First-principles data

Sn7Ti3O20 (Cmmm) / Boltzmann equation in r2SCAN / relative coherence contribution to the lattice thermal conductivity at 300 K (BTE, r2SCAN) 5.00 % / κL,max/κL,min at 300 K (r2SCAN, BTE) 1.28 / smallest principal value of the lattice thermal conductivity tensor at 300 K from the Boltzmann transport equation with r²SCAN 14.59 W/(m K) / mean ratio of phonon line width to phonon frequency at 300 K (DFT-BTE, r2SCAN) 1.50 % / directionally averaged lattice contribution to the thermal conductivity at 300 K (DFT, r2SCAN) 16.2 W/(m K)